Simulation summary

| compound | theory | result |
|---|---|---|
| R3m MoS₂(0001) deposited on P4₂/mnm TiO₂(101) | r²SCAN+rVV10 with HSE06 band edges | valence band offset (MoS₂ relative to TiO₂) 1.74 eV; conduction band offset (MoS₂ relative to TiO₂) -0.222 eV |
| P4₂/mnm MnO₂(100) deposited on I4/mmm SnF₄(001) | r²SCAN+rVV10 with HSE06 band edges | valence band offset (MnO₂ relative to SnF₄) 1.82 eV; conduction band offset (MnO₂ relative to SnF₄) -1.94 eV |